Q: What does DD-PBE0 on HSE06 geometries give for Mg at a substitutional site (Mg_Si) in Si (charge 0, spin 1, about C3v symmetry, nucleus: Si with 4 Si at 2.34 to 2.36 Å, 5.78 Å from the atom with the most spin, mean of 3 alike)?
A: The net spin on the atom (in its Voronoi cell) is 0.009 electrons.

Q: What does hybrid DFT (HSE06) give for the As-C pair (As_Si–C_i) in 4H-SiC (4H polytype, charge 0, spin 1/2, on the hexagonal site of Si, about Cs symmetry, nucleus: Si with 5 C at 1.91 to 2.10 Å, 1.98 Å from the atom with the most spin)?
A: The net spin on the atom (in its Voronoi cell) is -0.001 electrons, the net s spin on the atom (in its PAW sphere) is -0.002 electrons, the net p spin on the atom (in its PAW sphere) is -0.005 electrons and the net d spin on the atom (in its PAW sphere) is 0.002 electrons.

Task: estimate the PBEsol on HSE06 geometries result for C on O's site next to a vacancy of O in monoclinic HfO2 (P21/c) (charge -1, spin 1/2, on the O site with 4 Hf at a mean 2.20 Å and the O site with 3 Hf at a mean 2.08 Å, about C1 symmetry, nucleus: Hf with 6 O at 2.03 to 2.24 Å, with the most spin).
Answer: net spin on the atom (in its Voronoi cell) 0.297 electrons

Task: estimate the PBEsol on HSE06 geometries result for the P-F pair (P_Si–F_i) in quartz (SiO2) (#154) (charge +1, spin 1/2, about C1 symmetry, nucleus: P with 4 O at 1.51 to 1.53 Å, part of the defect, 6.15 Å from the atom with the most spin) (remark: HSE06, which gave the structure, may spread the hole too far).
Answer: net spin on the atom (in its Voronoi cell) 0.000 electrons